Calculated properties

[r²SCAN] hexagonal Ba2PdCuP2 (P-6m2, no. 187), (11-20)-oriented surface, 4.2 Å thick film: work function = 2.67 eV
[r²SCAN] tetragonal FeCo5 (P4/mmm, no. 123), (110)-oriented surface, 5.2 Å thick film: work function = 4.46 eV
[HISS] Ni3CuAl2 (P4/mmm), (110) surface, 6.1 Å film: work function = 5.00 eV
[HSE] tetragonal Li2AuSn2 (I4_1/amd, no. 141), (001)-oriented surface, 19.6 Å thick film: work function = 3.91 eV
[r2SCAN+SOC] rhombohedral Rh3Ga2Al2 (R-3m, no. 166), (0001)-oriented surface, 20.2 Å thick film: work function = 4.82 eV
[GGA-PBEsol] orthorhombic BaIrIn2 (Cmcm, no. 63), (001)-oriented surface, 12.1 Å thick film: work function = 3.62 eV
[r²SCAN] monoclinic MgAu8Al2 (C2/m, no. 12), (110)-oriented surface, 7.7 Å thick film: work function = 4.88 eV
[GGA-PBEsol] monoclinic Ru3Pt2Ag (Cm, no. 8), (010)-oriented surface, 8.1 Å thick film: work function = 4.74 eV
[PBEsol+SOC] trigonal Fe2Co3Ge (P-3m1, no. 164), (10-10)-oriented surface, 3.4 Å thick film: work function = 4.14 eV
[GGA-PBEsol] tetragonal TiMoCu (P4/nmm, no. 129), (100)-oriented surface, 7.8 Å thick film: work function = 3.77 eV
[r2SCAN+rVV10] PtHg (P4/mmm), (110) surface, 4.2 Å film: work function = 4.99 eV
[SG4] InAu2SbBi2, (11-20)-oriented film, thickness ≈ 9 Å, indices referred to the ordered cell, Sn substituted for the outermost In: work function = 4.10 eV
[HSE] tetragonal Ta4Ru (I4/m, no. 87), (110)-oriented surface, 5.1 Å thick film: work function = 4.16 eV
[GGA-PBEsol] cubic MgAg2Zn (Fm-3m, no. 225), (110)-oriented surface, 11.3 Å thick film: work function = 4.33 eV
[v2-sregTM] tetragonal Co2NiAl5 (I4mm, no. 107), (100)-oriented surface, 7.9 Å thick film: work function = 4.59 eV
[GGA-PBEsol] orthorhombic Au3Cu (Pmmm, no. 47), (110)-oriented surface, 8.1 Å thick film: work function = 5.09 eV